Compound; Symmetry; Theory; Result
KMgInBr6; #163; r2SCAN+rVV10 shifted to the HSE06 gap; "refractive index at 589 nm (across c) 1.86; refractive index at 589 nm (along c) 1.83"
RbLa(CO3)2; #15; r2SCAN shifted to the HSE06 gap; "refractive index at 589 nm (at 23° from c) 1.58; refractive index at 589 nm (along b) 1.69; refractive index at 589 nm (at 45° from a) 1.70"